Simulation summary

[LDA] CdZnSSe (P3m1), at 4 GPa: lowest ω_opt(Γ) (< 0 if imaginary) = 35.56 cm^-1
[rSCAN] ordered In1.5Ga0.5O3 (R32), +2.25% biaxial strain in the (10-10) plane (remark: doubtful): harmonic average of the effective mass of holes over crystal directions = 1.488 mₑ